| formula | space group | case | method | remark | result |
|---|---|---|---|---|---|
| silicon vacancy (V_Si) in the vicinity of the Si(001)-HfSiO$_{4}$ interface | - | 4-fold Si-coordinated site in Si, 8.6 Å away from interface 1, where the upper Si(001) face meets HfSiO$_{4}$ | r2SCAN meta-GGA | one site in one model; shallow levels aren't counted; the defect moves or rebonds away from this site | charge state of lowest formation energy with E$_{F}$ at the silicon valence band edge 1 e; stable defect charge at the n-type limit of the Si gap (E$_{F}$ = E$_{CBM}$) -1 e |
| diamond (carbon) | - | germanium-aluminum pair (GeC–AlC), minimum-energy configuration at every charge state | HSE06 hybrid DFT | the pair may not be bound | relaxation volume ΔV$_{rel}$ of the -1 charge state, Fermi energy at the valence band edge 20.7 Å3; relaxation volume ΔV$_{rel}$ of the -1 charge state, Fermi energy at the conduction band edge 19.9 Å3; biaxial strain coefficient of the formation energy ((001) plane, tensile strain positive) in charge state -1, Fermi energy at the valence-band maximum -1070 meV/%; strain sensitivity of the defect formation energy under [110] uniaxial tensile stress, signed minimum over orientations (q = -1, Fermi level at VBM) -570 meV/%; max ∂E$_{form}$/∂ε for [110] uniaxial stress, tension positive, maximum taken over orientations, charge state q = -1, ε$_{F}$ = VBM -489 meV/% |
| diamond cubic Si | Fd-3m | Zn on Si's site next to interstitial Na, charge 0, spin 1/2, about Cs symmetry, nucleus: Zn with 4 Si at 2.29 to 2.71 Å and 1 Na at 2.50 Å, part of the defect, 2.71 Å from the atom with the most spin | HSE06 hybrid DFT | probably depends on the cell's size; the isotropic part lacks core polarization | ⁶⁷Zn A-tensor principal value closest to zero 6.14 MHz; ⁶⁷Zn HFC tensor eigenvalue of intermediate magnitude -14.4 MHz; ⁶⁷Zn HFC tensor eigenvalue of greatest magnitude -14.6 MHz |
| amorphous indium-zinc oxide (1:2 In:Zn) | - | O atom (bonded to 3 In and 1 Zn; 3.92 Å from the defect) at an O vacancy (charge +2; the missing O was bonded to 4 Zn; nearest metals Zn at 2.0 Å, Zn at 2.1 Å, Zn at 2.3 Å, Zn at 2.5 Å and Zn at 3.5 Å) | HSE06 on r²SCAN geometries | such values missed their lab check; a learned potential made the glass; includes a lasting rearrangement of the glass | C_Q(¹⁷O) 1.78 MHz |
| Pca2₁ Hf$_{0.5}$Zr$_{0.5}$O$_{2}$ with La on 9.38% and V on 9.38% of the cation sites | - | no applied stress, random alloy modelled by one Hf$_{13}$Zr$_{13}$La$_{3}$V$_{3}$O$_{64}$ SQS, single-domain, axis convention: 1 the longest axis, 3 parallel to P on the fluorite-referenced branch | r2SCAN meta-GGA | not checked against measurements; the polar phase is strongly distorted | stress-form piezoelectric constant (e31) -4.48 C m⁻²; stress-form piezoelectric constant (e32) -3.33 C m⁻²; stress-form piezoelectric constant (e15) -0.55 C m⁻²; stress-form piezoelectric constant (e24) 0.74 C m⁻² |
| α-cristobalite SiO2(101) with 4.9 single silanols per nm² | - | band of the O-H stretch of weakly hydrogen-bonded OH bonded to Si (the higher in wavenumber of 2 such; 2 modes per cell) at the reacting site before the step O-H* + Hf(MeCp)2Me(OMe) → O-Hf(MeCp)2(OMe)* + CH4, 1.6 nm² cell | DFT (PBEsol) | not checked against measurements | IR intensity per cell with the field normal to the surface 3.4 km/mol |
| a-AlF$_{3}$ | - | top Al atom (originally bonded to 5 F) carrying 1 NH3, surface area of 1.39 nm² per cell | r²SCAN+rVV10 | a state may be metastable; one site of one small amorphous model | net Bader charge on the Al atom 2.62 e; total Bader charge of the ligands 0.06 e; outward displacement Δz of the aluminum atom 0.16 Å; bond length from the Al atom to its nearest bonded surface atom 1.80 Å; residual coordination number of the Al atom to the surface 3 |
| wurtzite GaN | P63mc | Si on Ga's site next to Zn on Ga's site, charge 0, C1 symmetry, local vibrational mode: the 3rd highest of 8, mainly a stretch of N-Si | r2SCAN meta-GGA | may lie within the host's longitudinal optical band | harmonic vibrational frequency shift on substituting ³⁰Si for the defect's ²⁸Si -2.2 cm-1; harmonic ¹⁴N → ¹⁵N isotope shift for an N atom 1.78 Å from the defect Si atom -14.4 cm-1 |
| indium phosphide | - | phosphorus-nitrogen pair (PIn–NP), charge 0, C3v symmetry, local vibrational mode: the highest of 7 found about its light atoms, 2-fold degenerate | r2SCAN meta-GGA | further local modes may be missing | fractional contribution of the defect's nitrogen atom to the kinetic energy of the mode 0.94 |
| vacancy-compensated La-doped ZnO in the layered hexagonal phase, kept flat, with 8.33% La and 4.17% vacancies per cation site | - | stress-free, Zn$_{42}$La$_{4}$O$_{48}$ SQS supercell, one configuration | r2SCAN meta-GGA | not checked against measurements | E − E$_{wz}$ 123.3 meV per formula unit |
| Mo | Im-3m | Cl-Cl pair (Cl on Mo's site), 108-site supercell, 4.46 Å apart, on lattice sites 4.46 Å apart, sharing no host neighbours | r2SCAN meta-GGA | this method missed its lab check on indium's pairs in Cu and Ag; may not be converged with the k-mesh | binding energy of the complex (positive if association is favoured) 0.055 eV |
| monoclinic (P21/c) HfO2 with Ca on 3.12% of the cation sites and Nb on 6.25% of the cation sites | - | stress-free, one quasi-random Hf29Nb2CaO64 cell | DFT (PBEsol) | not checked against measurements | E − E_Pca2_1 -57.1 meV per formula unit |